1. hydroxylated monoclinic HfO2(-111), with 2.3 terminal OH and 2.3 bridging OH per nm², reaction O-H* + GeCl4 → O-GeCl3* + HCl (first ligand exchange), 1.31 nm² cell: r2SCAN+rVV10 (remark: this method missed its lab check on barriers; other bonds change too; the path ends above the lowest product, and the step's own rise may be far lower; the saddle may be that of another motion) effective activation barrier E_eff (maximum height of any state above any preceding state, desorption included) 1.70 eV
2. amorphous SiO2 with 4.1 OH per nm², reaction O-H* + O-Ni(acac)* → (O)2Ni* + Hacac (later ligand exchange; following O-H* + Ni(acac)2 → O-Ni(acac)* + Hacac; the grafted Ni is bonded to one O, one OH and one Si of the surface), 1.45 nm² cell: RPBE//r2SCAN+rVV10 (remark: r2SCAN+rVV10 missed its lab check on barriers; a second program differs on some of this step's energies; a spin crossing wasn't calculated; a structure isn't fully relaxed; its electronic state is in doubt; one patch of a glass that a learned potential made; the path ends above the lowest product, and the step's own rise may be far lower) ΔE‡_overall, largest rise from any state to a subsequent one, desorption step included 2.08 eV
3. surface-fluorinated α-Al2O3(0001), 15.3 F nm⁻², ligand transfer F* + SnCl4 → Cl* + SnFCl3, which hands Cl to a top Al atom (originally bonded to 3 O and 3 F), 1.37 nm² surface cell: ωB97M-V//r2SCAN+rVV10 (remark: r2SCAN+rVV10 missed its lab check on barriers; a lower path may exist; a surface atom is also pulled from its site; the product has a lower form) max_(i<j) (Ej − Ei) along the reaction path, including desorption 3.49 eV
4. P ingress at the Si-terminated (112) face of MoSi2 (tetragonal), P at 1.2 at./nm², from its strongest binding site on the surface to its strongest within 2.15 Å below it: RPBE on rescaled rev-vdW-DF2 geometries (remark: not checked against measurements; the saddle leads to a state with a displaced host atom) Ea (overall, without ZPE) 4.44 eV
5. (0001) surface of β-Si3N4 covered by 6.0 NH2 and 6.0 NH per nm², reaction N-H* + HfCl4 → N-HfCl3* + HCl (first ligand exchange), 1.50 nm² surface cell: rev-vdW-DF2//r2SCAN+rVV10 (remark: r2SCAN+rVV10 missed its lab check on barriers; a higher saddle may lie on the way; a lower path may exist; the path ends above the lowest product, and the step's own rise may be far lower) ΔE‡_overall, largest rise from any state to a subsequent one, desorption step included 1.09 eV
6. outward hopping of C atoms at the Al-terminated (001) facet of θ-CuAl2, 1.4 × 10¹⁴ C atoms/cm², migration from the most favorable site 2.15–5 Å deep to the most favorable one no deeper than 2.15 Å: r2SCAN+rVV10 on rescaled rev-vdW-DF2 geometries (remark: not checked against measurements) Ea (overall, without ZPE) 0.67 eV